Within PBEsol, a (001) slab of CoWP in Pnma, orthorhombic (thickness t = 10.0 Å) is found to have a D(E) averaged from about 0.2 eV below to about 0.2 eV above EF of 0.645 states/eV per atom.
Within PBEsol, a (110) slab of TaOs₂Al in Fm3̄m, cubic (thickness t = 6.5 Å) is found to have a D(E) averaged from about 0.2 eV below to about 0.2 eV above EF of 0.823 states/eV per atom.
A (110) slab of Ta₂WRu in P4/mmm, tetragonal (thickness t = 9.0 Å) was studied in PBEsol, where its D(E) averaged from about 0.2 eV below to about 0.2 eV above EF equals 0.858 states/eV per atom.
Within PBE, CoCu in P2/m is found to have a D(E) averaged from about 0.2 eV below to about 0.2 eV above EF of 0.937 states/eV per atom, a spin polarization P close to the Fermi level of -64.62 % and a largest local magnetic moment (spin contribution) of 1.634 Bohr magnetons.
Within PBEsol, Sn₂SiGe₃ in P3m1, trigonal is found to have a D(E) averaged from about 0.2 eV below to about 0.2 eV above EF of 0.040 states/eV per atom, a GH of 36.65 GPa, a Young's modulus (Voigt–Reuss–Hill average) of 91.36 GPa, an elastic stiffness c11 of 113.9 GPa, an elastic stiffness c12 of 36.64 GPa and an elastic stiffness c13 of 28.85 GPa.
Within rVV10, the (001) surface of Pd in Fm-3m (15.5 Å film) is found to have a D(E) averaged from about 0.2 eV below to about 0.2 eV above EF of 2.151 states/eV per atom.
A (110) slab of Ni (thickness t = 7.3 Å) was studied in PBEsol, where its D(E) averaged from about 0.2 eV below to about 0.2 eV above EF equals 1.774 states/eV per atom, its spin polarization P close to the Fermi level equals -83.08 % and its largest local magnetic moment (spin contribution) equals 0.747 Bohr magnetons.
Within PBEsol, a (110) slab of WGeSi in I4mm, tetragonal (thickness t = 11.5 Å) is found to have a D(E) averaged from about 0.2 eV below to about 0.2 eV above EF of 0.613 states/eV per atom.
Within PBE, rock-salt HfC is found to have a D(E) averaged from about 0.2 eV below to about 0.2 eV above EF of 0.142 states/eV per atom.
Within PBE+D3(BJ), a nanosheet of Mo₄SSeTe₆ in Pm, monoclinic (number of layers: 2) is found to have a D(E) averaged from about 0.2 eV below to about 0.2 eV above EF of 0.327 states/eV per atom.
A (101) slab of C16 Zr₂Ni (thickness t = 8.2 Å) was studied in r2SCAN, where its D(E) averaged from about 0.2 eV below to about 0.2 eV above EF equals 1.143 states/eV per atom.
A (001) slab of W₂C in Pbcn, orthorhombic (thickness t = 7.8 Å) was studied in PBEsol, where its D(E) averaged from about 0.2 eV below to about 0.2 eV above EF equals 0.620 states/eV per atom.
A (010) slab of Pt₂AgCu₄Al₃ in Cm, monoclinic (thickness t = 4.2 Å) was studied in PBEsol (remark: doubtful), where its D(E) averaged from about 0.2 eV below to about 0.2 eV above EF equals 0.331 states/eV per atom.
Within LDA, a nanosheet of NbZrS₂Te₂ in P2/m, monoclinic (number of layers: 2) (remark: doubtful: the k-mesh, or the interpolation on it, may be too coarse) is found to have a D(E) averaged from about 0.2 eV below to about 0.2 eV above EF of 0.592 states/eV per atom.
The (100) surface of Ti2SiGe in C2/m (6.5 Å film) was studied in PBEsol, where its D(E) averaged from about 0.2 eV below to about 0.2 eV above EF equals 0.695 states/eV per atom.
Within LDA (VWN), PtSn₄ in Ccce, orthorhombic is found to have a D(E) averaged from about 0.2 eV below to about 0.2 eV above EF of 0.355 states/eV per atom.
A (010) slab of ScZrGa₂Ge₂ in Amm2, orthorhombic (thickness t = 9.7 Å) was studied in r2SCAN, where its D(E) averaged from about 0.2 eV below to about 0.2 eV above EF equals 0.418 states/eV per atom.
Within LDA, a (101̄0) slab of PdNi in R3̄m, rhombohedral (thickness t = 4.6 Å) is found to have a D(E) averaged from about 0.2 eV below to about 0.2 eV above EF of 1.783 states/eV per atom, a spin polarization P close to the Fermi level of -75.74 % and a largest local magnetic moment (spin contribution) of 0.927 Bohr magnetons.
TaNiAl₂ in I4̄m2, tetragonal was studied in PBE, where its D(E) averaged from about 0.2 eV below to about 0.2 eV above EF equals 0.781 states/eV per atom and its mean magnitude of the group velocity on the Fermi surface equals 3.239 10⁵ m/s.
A nanosheet of PdTa₂S₂Se₄ in C2/m, monoclinic (number of layers: 2) was studied in PBE+D3(BJ), where its D(E) averaged from about 0.2 eV below to about 0.2 eV above EF equals 0.177 states/eV per atom.
A (010) slab of TaNbSe₃ in P2₁/m, monoclinic (thickness t = 3.4 Å) was studied in RPBE, where its D(E) averaged from about 0.2 eV below to about 0.2 eV above EF equals 0.733 states/eV per atom.
In the lab, CrSb (P63/mmc) shows an ordered moment of 2.7 μB (hexagonal, for Cr, neutron diffraction). NiAs-type CrSb in P63/mmc was studied in PBEsol, where its D(E) averaged from about 0.2 eV below to about 0.2 eV above EF equals 0.585 states/eV per atom, its mean magnitude of the group velocity on the Fermi surface equals 4.539 10⁵ m/s, its spin polarization P close to the Fermi level equals 22.23 % and its largest local magnetic moment (spin contribution) equals 2.631 Bohr magnetons.
A (101̄0) slab of MgYAg in P6̄2m, hexagonal (thickness t = 19.6 Å) was studied in r2SCAN, where its D(E) averaged from about 0.2 eV below to about 0.2 eV above EF equals 0.880 states/eV per atom.
A (112̄0) slab of hexagonal MoP (thickness t = 6.4 Å) was studied in PBEsol, where its D(E) averaged from about 0.2 eV below to about 0.2 eV above EF equals 0.736 states/eV per atom.
A (101̄0) slab of nickeline (NiAs) in P6₃/mmc, hexagonal (thickness t = 15.6 Å) was studied in PBEsol, where its D(E) averaged from about 0.2 eV below to about 0.2 eV above EF equals 0.584 states/eV per atom.
Hf₂TaS₅Se in Cm, monoclinic was studied in LDA, where its D(E) averaged from about 0.2 eV below to about 0.2 eV above EF equals 0.299 states/eV per atom.
A (111) slab of LuIn₃ in Pm3̄m, cubic (thickness t = 5.2 Å) was studied in PBE (remark: doubtful), where its D(E) averaged from about 0.2 eV below to about 0.2 eV above EF equals 0.767 states/eV per atom.
A (111) film of HfIr3 (about 9 Å thick, with Zr for the outermost Hf) was studied in r2SCAN, where its D(E) averaged from about 0.2 eV below to about 0.2 eV above EF equals 1.042 states/eV per atom.
Within PBE, rock-salt TiC is found to have a D(E) averaged from about 0.2 eV below to about 0.2 eV above EF of 0.147 states/eV per atom.
Within r2SCAN, C49 TiSi₂ is found to have a D(E) averaged from about 0.2 eV below to about 0.2 eV above EF of 0.244 states/eV per atom.
A (100) slab of NbWMo in Fmm2, orthorhombic (thickness t = 4.8 Å) was studied in PBE, where its D(E) averaged from about 0.2 eV below to about 0.2 eV above EF equals 1.407 states/eV per atom.
Within r2SCAN, VCo₂Sn in Fm3̄m, cubic is found to have a D(E) averaged from about 0.2 eV below to about 0.2 eV above EF of 0.811 states/eV per atom, a mean magnitude of the group velocity on the Fermi surface of 1.729 10⁵ m/s, a spin polarization P close to the Fermi level of 100 % and a largest local magnetic moment (spin contribution) of 1.189 Bohr magnetons.